Relaxed structures from a DFT study of O on As's site at the As core of the 30° Shockley partial in BAs (F-43m)

They can include metastable forms and reference structures, such as a clean host or a free molecule. Learned potentials proposed many of the starting structures, and made any amorphous part.

The defect in the dipole's cell (As287B288O), relaxed in r2SCAN:
576
Lattice="18.0959 -16.6167 0.8433 17.1672 16.6167 -0.6945 0 0 13.5337" pbc="T T T"
As 10.554 7.947 -0.269
B 12.527 8.634 -0.171
B 24.26 8.668 -0.208
B 14.584 3.107 -0.061
As 14.528 5.179 -0.118
As 20.401 5.185 -0.094
B 16.484 5.867 -0.094
B 22.339 5.888 -0.137
As 16.464 7.939 -0.107
As 22.32 7.954 -0.146
B 18.419 8.626 -0.102
As 12.543 10.719 -0.149
As 18.425 10.698 -0.078
B 14.519 11.398 -0.087
B 20.377 11.386 -0.099
As 18.512 2.416 -0.022
B 20.447 3.114 -0.048
As 14.569 13.474 -0.017
As 20.408 13.454 -0.049
B 16.542 14.166 0.007
As 10.86 -0.375 0.093
B 12.797 0.346 0.068
B 18.597 0.342 0.065
B 22.656 -2.409 0.223
B 10.915 -2.44 0.251
As 24.711 -5.86 0.379
B 9.009 -5.154 0.434
As 8.965 -3.055 0.443
As 26.686 -3.019 0.421
As 7.085 -5.894 0.505
B 26.682 -5.133 0.471
B 5.186 -2.494 0.59
As 5.381 -0.429 0.731
B 28.706 -2.374 0.773
B 3.451 0.32 0.827
As 34.772 -0.357 0.976
B 32.856 0.353 1.022
As 3.586 2.405 1.011
B 5.601 3.039 1.103
As 28.853 -0.294 1.156
As 5.618 5.141 1.17
B 29.115 3.191 1.298
As 29.138 5.243 1.326
B 7.589 5.84 1.32
B 25.252 5.927 1.444
B 9.566 8.656 1.389
As 9.6 2.358 1.481
As 27.181 2.527 1.488
As 11.555 5.161 1.492
As 23.323 5.203 1.541
As 13.512 7.94 1.538
As 25.236 7.979 1.452
As 21.437 2.424 1.644
B 11.616 3.072 1.558
B 23.362 3.134 1.582
As 17.47 5.177 1.608
B 13.526 5.857 1.555
B 19.418 5.868 1.598
As 19.396 7.938 1.587
B 15.479 8.626 1.581
B 21.342 8.632 1.558
As 15.491 10.704 1.606
As 21.339 10.696 1.58
B 17.455 11.391 1.624
B 21.534 0.351 1.727
As 15.576 2.413 1.657
B 17.521 3.105 1.657
As 17.499 13.467 1.686
B 19.461 14.155 1.675
B 17.756 -13.477 1.848
As 13.739 -0.357 1.788
As 19.602 -0.349 1.759
As 25.399 -0.294 1.751
B 15.676 0.342 1.763
B 10.082 0.404 1.767
As 15.796 -14.172 1.858
As 17.803 -11.405 1.91
B 19.768 -10.721 1.928
B 15.866 -7.943 1.946
As 15.849 -5.874 1.933
B 17.797 -5.186 1.922
As 11.892 -3.122 1.939
As 17.751 -3.114 1.871
B 13.826 -2.428 1.88
B 19.698 -2.422 1.868
B 13.915 -10.692 1.96
As 13.918 -8.628 1.978
As 19.784 -8.644 1.952
B 21.749 -7.96 1.995
As 21.74 -5.878 1.974
B 11.933 -5.19 1.986
B 23.702 -5.177 2.036
As 23.668 -3.096 1.964
B 25.62 -2.358 2.021
As 25.697 -8.672 2.138
B 10.013 -7.941 2.074
As 9.99 -5.876 2.08
As 27.676 -5.858 2.206
B 6.116 -5.23 2.224
B 7.91 -2.212 2.228
B 27.167 0.574 2.174
As 6.087 -3.178 2.279
B 29.661 -5.194 2.375
O 7.752 -0.773 2.369
As 29.704 -3.113 2.45
B 31.706 -2.44 2.525
As 2.418 -0.37 2.489
B 6.54 0.006 2.458
B 0.488 0.343 2.539
As 31.901 -0.354 2.696
B 30.025 0.352 2.779
As 6.629 2.25 2.783
As 30.082 2.456 2.929
B 28.166 5.94 3.035
B 8.583 3.021 3.108
B 26.209 3.294 3.139
As 8.583 5.128 3.057
As 26.207 5.3 3.132
As 10.553 7.948 3.115
B 10.553 5.848 3.151
B 22.343 5.88 3.244
As 22.32 7.944 3.237
B 12.525 8.635 3.215
B 24.264 8.641 3.174
As 12.541 10.722 3.238
As 12.616 2.4 3.303
As 24.327 2.462 3.278
B 14.572 3.1 3.325
B 20.452 3.11 3.334
As 14.522 5.174 3.268
As 20.403 5.18 3.289
B 16.479 5.863 3.29
As 16.46 7.936 3.277
B 18.415 8.624 3.282
As 18.421 10.695 3.307
B 14.516 11.399 3.3
B 20.37 11.382 3.291
B 18.612 0.342 3.443
B 24.363 0.37 3.389
As 18.516 2.415 3.36
As 14.563 13.477 3.373
As 20.391 13.45 3.356
B 16.537 14.166 3.395
As 18.717 -14.183 3.524
B 20.698 -13.496 3.546
B 16.758 -2.423 3.548
As 10.745 -0.396 3.536
As 16.675 -0.35 3.461
As 22.479 -0.337 3.457
B 12.718 0.334 3.453
B 14.85 -13.463 3.574
As 14.882 -11.393 3.63
As 20.745 -11.42 3.617
B 16.834 -10.708 3.61
As 16.844 -8.636 3.633
B 18.8 -7.951 3.637
As 18.786 -5.877 3.623
B 14.864 -5.185 3.623
B 20.741 -5.19 3.644
As 14.818 -3.116 3.574
As 20.696 -3.116 3.586
B 10.897 -2.458 3.633
B 22.643 -2.408 3.609
B 22.724 -10.747 3.679
As 22.739 -8.657 3.7
As 10.995 -8.625 3.742
B 12.94 -7.938 3.679
As 12.92 -5.875 3.667
B 24.709 -7.961 3.796
As 24.713 -5.861 3.761
B 9.007 -5.191 3.785
As 8.961 -3.113 3.798
As 26.701 -3.034 3.797
As 7.082 -5.918 3.888
B 26.688 -5.141 3.851
B 5.157 -2.492 4.021
B 27.228 0.569 3.999
B 28.733 -2.391 4.135
As 5.315 -0.415 4.131
B 3.406 0.328 4.186
As 34.758 -0.356 4.374
As 28.985 -0.317 4.417
B 32.832 0.352 4.427
As 3.574 2.411 4.382
B 5.588 3.054 4.444
As 5.612 5.152 4.529
B 29.134 3.199 4.644
As 27.213 2.518 4.718
As 29.145 5.246 4.694
B 7.585 5.842 4.7
B 9.564 8.657 4.774
As 9.624 2.351 4.888
B 11.592 3.08 4.95
As 11.558 5.162 4.878
As 23.32 5.201 4.933
B 13.524 5.86 4.94
B 25.251 5.924 4.856
As 13.513 7.94 4.921
As 25.236 7.972 4.855
B 21.339 8.622 4.941
As 25.525 -0.279 5.011
As 15.575 2.412 5.037
As 21.432 2.423 5.036
B 17.52 3.103 5.038
B 23.356 3.133 4.973
As 17.469 5.175 4.99
B 19.416 5.865 4.979
As 19.393 7.933 4.969
B 15.478 8.626 4.964
As 15.491 10.702 4.99
As 21.334 10.683 4.965
B 17.452 11.39 5.008
B 15.673 0.34 5.129
B 21.515 0.349 5.134
As 17.492 13.465 5.073
B 19.444 14.158 5.065
As 15.79 -14.173 5.246
B 17.752 -13.478 5.231
As 13.738 -0.361 5.157
As 19.592 -0.35 5.158
B 9.757 0.301 5.233
As 17.801 -11.404 5.292
B 13.919 -10.69 5.337
B 19.766 -10.72 5.307
As 19.783 -8.642 5.333
B 15.867 -7.943 5.328
As 15.849 -5.874 5.315
B 17.797 -5.187 5.304
As 11.897 -3.131 5.32
As 17.75 -3.115 5.253
As 23.681 -3.084 5.341
B 13.829 -2.432 5.258
B 19.695 -2.423 5.253
As 13.92 -8.628 5.357
B 21.75 -7.957 5.374
As 10 -5.903 5.447
As 21.743 -5.874 5.355
B 11.937 -5.199 5.365
B 23.708 -5.17 5.416
B 25.645 -2.345 5.384
As 25.696 -8.671 5.521
B 10.017 -7.958 5.451
As 27.673 -5.856 5.593
B 6.109 -5.253 5.611
B 8.036 -2.538 5.569
As 6.11 -3.206 5.663
B 29.655 -5.189 5.764
As 29.691 -3.102 5.845
B 31.687 -2.432 5.915
As 2.401 -0.364 5.867
B 0.489 0.347 5.918
B 6.228 0.312 5.862
As 8.036 -0.548 5.979
As 31.807 -0.339 6.108
B 29.856 0.387 6.199
As 6.529 2.373 6.171
As 30.032 2.472 6.319
As 8.573 5.131 6.442
B 28.175 5.915 6.415
B 8.564 3.024 6.481
B 26.271 3.121 6.511
As 26.242 5.205 6.509
B 10.55 5.848 6.534
As 10.552 7.946 6.498
B 22.337 5.878 6.629
As 22.317 7.94 6.621
B 12.525 8.634 6.597
B 24.257 8.643 6.559
As 12.542 10.718 6.618
B 24.513 0.381 6.738
As 12.628 2.4 6.681
As 18.511 2.413 6.743
As 24.35 2.442 6.653
B 14.577 3.103 6.707
B 20.445 3.11 6.718
As 14.526 5.176 6.651
As 20.398 5.18 6.673
B 16.482 5.865 6.673
As 16.462 7.938 6.661
B 18.417 8.624 6.666
As 18.421 10.697 6.691
B 14.517 11.398 6.68
B 20.372 11.383 6.674
As 20.397 13.455 6.732
As 16.666 -0.353 6.841
As 22.559 -0.338 6.817
B 12.781 0.329 6.843
B 18.595 0.34 6.824
As 14.564 13.474 6.751
B 16.534 14.167 6.775
As 18.716 -14.18 6.905
B 20.694 -13.488 6.924
B 16.757 -2.425 6.93
As 10.87 -0.381 6.913
B 14.827 -13.468 6.961
As 14.873 -11.395 7.014
As 20.742 -11.414 6.997
B 16.829 -10.71 6.993
As 16.842 -8.636 7.016
B 18.799 -7.951 7.02
As 12.922 -5.884 7.049
As 18.786 -5.876 7.005
B 14.864 -5.19 7.005
B 20.744 -5.188 7.027
As 14.82 -3.12 6.955
As 20.702 -3.111 6.967
B 10.924 -2.463 7.024
B 22.656 -2.409 6.988
B 22.721 -10.744 7.055
As 22.738 -8.654 7.079
As 10.997 -8.646 7.123
B 12.941 -7.949 7.061
As 24.71 -5.858 7.145
B 24.708 -7.958 7.178
B 9.046 -5.283 7.18
B 26.682 -5.133 7.237
As 9.03 -3.257 7.182
As 26.687 -3.018 7.187
As 7.087 -5.93 7.272
B 5.171 -2.473 7.385
B 28.706 -2.373 7.54
As 5.223 -0.372 7.515
B 3.334 0.344 7.594
As 34.763 -0.355 7.738
B 32.851 0.354 7.786
As 3.546 2.427 7.776
B 5.552 3.104 7.85
As 28.855 -0.292 7.923
As 5.596 5.181 7.925
B 29.115 3.193 8.065
As 29.137 5.245 8.094
B 7.58 5.851 8.085
B 25.253 5.916 8.211
As 25.241 7.962 8.218
B 9.565 8.659 8.155
As 9.644 2.36 8.261
As 27.182 2.527 8.256
B 11.607 3.088 8.326
B 23.361 3.129 8.349
As 11.564 5.167 8.259
As 23.322 5.196 8.308
B 13.528 5.865 8.322
As 13.515 7.944 8.305
B 15.479 8.629 8.348
B 21.341 8.622 8.325
As 21.338 10.684 8.346
As 15.581 2.413 8.421
As 21.436 2.422 8.411
B 17.523 3.105 8.422
As 17.471 5.176 8.374
B 19.417 5.866 8.364
As 19.395 7.934 8.354
As 15.49 10.706 8.374
B 17.451 11.393 8.391
B 19.445 14.161 8.445
As 13.773 -0.36 8.546
As 19.599 -0.351 8.523
As 25.399 -0.294 8.518
B 15.693 0.34 8.522
B 21.533 0.348 8.493
As 17.49 13.468 8.455
As 15.793 -14.171 8.623
B 17.752 -13.475 8.611
As 17.751 -3.115 8.636
B 13.844 -2.433 8.643
B 19.697 -2.424 8.634
B 9.887 0.315 8.594
As 17.8 -11.403 8.675
B 13.915 -10.693 8.727
B 19.765 -10.718 8.691
As 13.917 -8.629 8.745
As 19.781 -8.642 8.716
B 15.866 -7.944 8.713
As 15.848 -5.875 8.699
As 21.739 -5.878 8.739
B 17.797 -5.187 8.688
As 11.917 -3.141 8.705
As 23.667 -3.095 8.731
B 10.029 -7.984 8.84
B 21.747 -7.959 8.758
As 10.022 -5.945 8.844
B 11.948 -5.209 8.752
B 23.701 -5.177 8.802
B 25.62 -2.358 8.788
As 8.069 -0.563 8.822
As 25.694 -8.666 8.905
B 8.062 -2.588 8.886
B 27.167 0.574 8.942
As 27.676 -5.856 8.973
B 6.113 -5.253 8.987
As 6.118 -3.201 9.03
B 29.661 -5.193 9.141
As 29.703 -3.111 9.218
B 6.265 0.32 9.194
B 31.704 -2.439 9.293
As 2.368 -0.361 9.268
B 0.455 0.348 9.315
As 31.903 -0.353 9.465
B 30.026 0.353 9.548
As 6.544 2.38 9.539
As 30.082 2.458 9.698
As 8.577 5.134 9.82
B 28.167 5.938 9.812
B 8.577 3.028 9.853
B 26.21 3.293 9.909
As 26.207 5.299 9.903
B 10.554 5.852 9.914
As 10.553 7.95 9.882
B 24.266 8.629 9.939
As 24.327 2.461 10.046
As 14.529 5.179 10.033
B 22.344 5.876 10.012
As 16.464 7.94 10.043
As 22.321 7.939 10.003
B 12.526 8.637 9.981
B 18.418 8.627 10.048
As 12.54 10.724 10.005
As 12.635 2.404 10.06
As 18.517 2.414 10.126
B 14.582 3.107 10.089
B 20.453 3.108 10.101
As 20.404 5.179 10.056
B 16.484 5.867 10.056
As 18.424 10.699 10.072
B 14.516 11.4 10.068
B 20.376 11.387 10.052
As 14.561 13.477 10.141
As 20.407 13.458 10.107
As 16.683 -0.351 10.228
As 22.477 -0.337 10.224
B 12.798 0.333 10.217
B 18.616 0.342 10.21
B 24.362 0.37 10.157
B 16.534 14.167 10.164
As 18.702 -14.178 10.294
B 14.851 -13.462 10.343
B 20.679 -13.482 10.318
As 14.825 -3.119 10.343
B 16.763 -2.424 10.317
As 10.896 -0.376 10.285
As 14.882 -11.392 10.399
As 20.736 -11.41 10.386
B 16.834 -10.708 10.379
B 22.713 -10.732 10.449
As 16.844 -8.636 10.401
B 18.8 -7.951 10.405
As 12.924 -5.879 10.441
As 18.785 -5.878 10.391
B 14.867 -5.187 10.393
B 20.741 -5.192 10.412
As 20.695 -3.117 10.354
B 10.935 -2.459 10.394
B 22.642 -2.409 10.376
As 10.998 -8.629 10.524
As 22.735 -8.648 10.469
B 12.943 -7.941 10.451
As 24.712 -5.859 10.528
B 9.05 -5.276 10.548
As 9.038 -3.244 10.542
B 24.707 -7.957 10.563
As 7.094 -5.935 10.648
B 26.687 -5.14 10.618
As 26.701 -3.033 10.565
B 5.184 -2.469 10.754
B 27.228 0.569 10.768
B 28.733 -2.391 10.903
As 5.27 -0.374 10.877
B 3.366 0.341 10.962
As 34.755 -0.356 11.155
As 28.985 -0.317 11.186
B 32.83 0.352 11.204
As 3.556 2.422 11.155
B 5.563 3.092 11.23
As 5.601 5.173 11.307
B 29.134 3.2 11.415
As 27.214 2.518 11.487
As 29.145 5.247 11.469
B 7.583 5.848 11.465
B 9.565 8.659 11.54
As 9.653 2.363 11.631
As 11.567 5.17 11.639
B 25.251 5.928 11.627
As 25.237 7.979 11.628
B 11.61 3.094 11.703
B 23.356 3.135 11.742
As 23.32 5.203 11.701
B 13.531 5.867 11.704
B 19.419 5.868 11.746
As 13.517 7.944 11.687
As 19.397 7.937 11.735
B 15.482 8.629 11.73
B 21.343 8.627 11.705
As 21.342 10.69 11.724
As 8.065 -0.542 11.819
As 25.524 -0.279 11.779
As 15.583 2.414 11.804
As 21.432 2.424 11.804
B 17.526 3.106 11.805
As 17.473 5.178 11.757
As 15.494 10.705 11.756
B 17.457 11.392 11.773
As 17.5 13.467 11.835
B 19.457 14.16 11.823
As 13.772 -0.358 11.926
As 19.591 -0.35 11.928
B 9.88 0.317 11.93
B 15.696 0.343 11.908
B 21.515 0.349 11.903
As 15.789 -14.172 12.018
B 17.751 -13.477 12.006
As 17.75 -3.115 12.024
B 13.838 -2.43 12.028
B 19.695 -2.423 12.023
As 17.8 -11.404 12.064
B 13.919 -10.69 12.108
B 19.766 -10.719 12.082
As 13.92 -8.627 12.13
As 19.783 -8.642 12.104
B 21.75 -7.959 12.148
B 15.867 -7.942 12.098
As 15.849 -5.874 12.086
As 21.743 -5.875 12.126
B 11.94 -5.194 12.141
B 17.797 -5.187 12.074
As 11.905 -3.129 12.092
As 23.68 -3.084 12.109
B 10.016 -7.946 12.242
B 23.708 -5.17 12.184
B 8.069 -2.524 12.226
B 25.644 -2.345 12.151
As 25.695 -8.668 12.288
As 9.998 -5.884 12.252
As 27.673 -5.855 12.36
B 6.119 -5.243 12.359
As 6.136 -3.195 12.396
B 29.655 -5.188 12.531
As 29.691 -3.102 12.613
B 6.362 0.294 12.577
B 31.687 -2.432 12.684
As 2.427 -0.366 12.654
B 0.506 0.345 12.701
As 31.806 -0.34 12.879
As 6.556 2.357 12.917
B 29.855 0.386 12.968
As 30.032 2.469 13.088
B 8.569 3.025 13.214
As 8.579 5.132 13.202
B 28.173 5.922 13.189
B 26.27 3.124 13.279
As 26.242 5.209 13.278
B 10.553 5.848 13.295
As 12.633 2.406 13.44
As 24.35 2.444 13.421
B 24.513 0.383 13.506
As 16.667 -0.351 13.619
As 22.559 -0.337 13.585
As 18.723 -14.181 13.68
B 14.827 -13.469 13.731
B 20.701 -13.493 13.706
As 14.818 -3.117 13.728
As 20.702 -3.111 13.735
B 16.756 -2.424 13.702
As 14.874 -11.395 13.784
As 20.746 -11.419 13.773
B 22.726 -10.753 13.841
B 16.83 -10.71 13.764
As 16.843 -8.637 13.785
B 18.8 -7.951 13.79
B 12.939 -7.943 13.833
As 12.919 -5.877 13.823
As 18.787 -5.876 13.774
B 14.863 -5.186 13.777
B 20.745 -5.187 13.796
As 22.741 -8.659 13.857
As 10.993 -8.635 13.904
B 24.709 -7.96 13.948
